{"formula": "non-crystalline Si3N4 with 4.3 surface NH2 and 4.3 surface NH per square nanometer", "case": "bis(ethylcyclopentadienyl)ruthenium adsorbed on a full inhibitor layer of octylphosphonic acid (bound by OctPO3H2 + NH2* → PC8H18O3* + NH3; 4.3 per nm²), in-plane cell area 1.16 nm²", "xc": "ωB97M-V//r2SCAN+rVV10", "remark": "not checked against measurements; one patch of a glass that a learned potential made; the slab has a lower form", "adsorption energy of the intact molecule, negative when bound [eV]": -0.73}
{"formula": "a-Al2O3 with a surface OH coverage of 7.2 per nm²", "case": "reaction MoCl5 → MoCl4* + Cl* at a full inhibitor layer of phenylphosphonic acid (bound by PhPO3H2 + OH* → PC6H6O3* + H2O; 3.6 per nm²), in-plane cell area 1.11 nm², pressure of the gas 10 Pa", "xc": "transition-state theory on r2SCAN+rVV10", "remark": "not checked against measurements; a higher saddle may lie on the way; an unconfirmed saddle; one patch of a glass that a learned potential made; the slab has a lower form; with estimated vibrations", "log10 of the attempt frequency for reaction from the adsorbed state in s⁻¹ at 400 °C": 10.3, "log k (base 10, k in s⁻¹) for the surface reaction from the adsorbed state at 400 °C": -11.0}
{"formula": "clean W(110)", "case": "MoF6 adsorbed on a full inhibitor layer of butylphosphonic acid (bound by BuPO3H2 → PC4H10O3* + ½ H2; 5.4 per nm²), less one molecule per cell,, in-plane cell area 1.48 nm²", "xc": "transition-state theory on r2SCAN+rVV10", "remark": "not checked against measurements; the reference layer relaxed to a lower form; with estimated vibrations", "E_a(molecular desorption, 400 °C) in the Arrhenius rate law [eV]": 3.74, "log₁₀ of the Arrhenius prefactor for desorption of the intact molecule, in s⁻¹, at 400 °C": 16.6, "log10 of the molecular desorption rate constant in s⁻¹ at 250 °C": -19.5, "log10 of the molecular desorption rate constant in s⁻¹ at 400 °C": -11.4, "log10 of the molecular desorption rate constant in s⁻¹ at 550 °C": -6.3}
{"formula": "bare TiN(100)", "case": "reaction [CH3O3S]* + MoCl5 → Cl* + [CH3O3S]MoCl4* at a full inhibitor layer of methanesulfonic acid (bound by MeSO3H → CH3SO3* + ½ H2; 5.6 per nm²), less one molecule per cell,, 1.78 nm² cell", "xc": "rev-vdW-DF2//r2SCAN+rVV10", "remark": "not checked against measurements; from a constrained structure, not a true saddle; the adsorbed precursor is ionized, so this holds only at about one per cell", "activation barrier from the adsorbed state [eV]": 4.01}
{"formula": "amorphous MoO3 with 4.1 × 10¹⁴ OH/cm² (model of Mo native oxide)", "case": "MoCl5 adsorbed on a full inhibitor layer of butylphosphonic acid (bound by BuPO3H2 + OH* → PC4H10O3* + H2O; 3.4 per nm²), in-plane cell area 1.46 nm²", "xc": "r2SCAN+rVV10", "remark": "not checked against measurements; includes a rearrangement of the surface; one patch of a glass that a learned potential made", "adsorption energy of the intact molecule, negative when bound [eV]": -1.18}
{"formula": "amorphous SiO2 with a methylated surface, used as a model of SiOCH, having 2.8 Si-CH3 and 1.4 OH per square nanometer", "case": "HCl adsorbed on a full inhibitor layer of acetic acid (bound by AcOH + OH* → C2H3O2* + H2O; 0.7 per nm²), in-plane cell area 1.45 nm²", "xc": "r2SCAN+rVV10", "remark": "this method missed its lab check on layers' densities and losses; one patch of a glass that a learned potential made; the slab may have a lower form", "adsorption energy of the intact molecule, negative when bound [eV]": -0.38}
{"formula": "bare Ru(0001)", "case": "reaction [C4H9S]* + SiH(NMe2)3 → NMe2* + [C4H9S]SiH(NMe2)2 (SiH(NMe2)3 = tris(dimethylamino)silane) at a full inhibitor layer of butanethiol (bound by BuSH → C4H9S* + ½ H2; 5.7 per nm²), less one molecule per cell,, 1.57 nm² cell", "xc": "optB88-vdW//r2SCAN+rVV10", "remark": "not checked against measurements; from a constrained structure, not a true saddle", "TS energy relative to separated reactants [eV]": 3.94, "activation barrier from the adsorbed state [eV]": 4.76}
{"formula": "hydroxyl-covered wurtzite ZnO(0001) (bridging OH coverage 5.6 nm⁻²)", "case": "reaction RuCp2 → Ru(C5H5)* + C5H5* (RuCp2 = bis(cyclopentadienyl)ruthenium), in-plane cell area 1.08 nm²", "xc": "optB88-vdW//r2SCAN+rVV10", "remark": "r2SCAN+rVV10 missed its lab check on barriers; from a constrained structure, not a true saddle; the polar slab has an unscreened field", "activation barrier from the adsorbed state [eV]": 1.43, "TS energy relative to separated reactants [eV]": 0.64}
{"formula": "clean Pt(111)", "case": "reaction Ru(tmm)(CO)3 → Ru(tmm)(CO)2* + CO* (Ru(tmm)(CO)3 = tricarbonyl(trimethylenemethane)ruthenium) at a full inhibitor layer of butylphosphonic acid (bound by BuPO3H2 → PC4H10O3* + ½ H2; 4.8 per nm²), less one molecule per cell,, in-plane cell area 1.67 nm², pressure of the gas 10 Pa", "xc": "transition-state theory on rev-vdW-DF2//r2SCAN+rVV10", "remark": "not checked against measurements; from a constrained structure, not a true saddle; the reference layer relaxed to a lower form; the top may be a constrained point on the way into the layer; with estimated vibrations", "log10 of the net rate per site in s⁻¹ at 150 °C, ignoring competing reactions": -20.8, "log10 of the net rate per site in s⁻¹ at 250 °C, ignoring competing reactions": -17.1, "log10 of the net rate per site in s⁻¹ at 350 °C, ignoring competing reactions": -14.6}
{"formula": "hydroxylated m-HfO2(-111) (2.3 terminal OH/nm², 2.3 bridging OH/nm²)", "case": "reaction Ru(EtCp)2 → Ru(EtCp)* + EtCp* (Ru(EtCp)2 = bis(ethylcyclopentadienyl)ruthenium), in-plane cell area 1.31 nm², pressure of the gas 10 Pa", "xc": "transition-state theory on ωB97M-V//r2SCAN+rVV10", "remark": "r2SCAN+rVV10 missed its lab check on sticking probabilities; the product can fall back, so it assumes a further step that takes 1 s; with estimated vibrations", "log10 of the net rate per site in s⁻¹ at 150 °C, ignoring competing reactions": -22.4, "log10 of the net rate per site in s⁻¹ at 250 °C, ignoring competing reactions": -20.8, "log10 of the net rate per site in s⁻¹ at 350 °C, ignoring competing reactions": -19.7, "log10 of the net rate per site in s⁻¹ at 450 °C, ignoring competing reactions": -18.9}
{"formula": "clean Mo(110)", "case": "AlCl3 adsorbed on a full inhibitor layer of (dimethylamino)trimethylsilane (bound by SiMe3(NMe2) → SiC5H14N* + ½ H2; 2.0 per nm²), in-plane cell area 1.54 nm²", "xc": "rev-vdW-DF2//r2SCAN+rVV10", "remark": "not checked against measurements; the inhibitors move aside, over an unknown barrier", "adsorption energy of the intact molecule, negative when bound [eV]": -1.99}
{"formula": "clean Cu(100)", "case": "tricarbonyl(trimethylenemethane)ruthenium adsorbed on a full inhibitor layer of (dimethylamino)trimethylsilane (bound by SiMe3(NMe2) → SiC5H14N* + ½ H2; 2.0 per nm²), less one molecule per cell,, in-plane cell area 1.01 nm²", "xc": "transition-state theory on optB88-vdW//r2SCAN+rVV10", "remark": "not checked against measurements; with estimated vibrations", "E_a(molecular desorption, 250 °C) in the Arrhenius rate law [eV]": 0.89, "log10 of the molecular desorption rate constant in s⁻¹ at 150 °C": 7.2, "log10 of the molecular desorption rate constant in s⁻¹ at 250 °C": 9.3, "log10 of the molecular desorption rate constant in s⁻¹ at 350 °C": 10.7}